Computed values

[PBEsol] Zn4Au3InNi8 (Immm, orthorhombic) (remark: doubtful: the cell and its end members may not have kept one structure): energy of mixing from Ni2AuZn and Ni2InZn in the I4/mmm structure = -7.419 meV/atom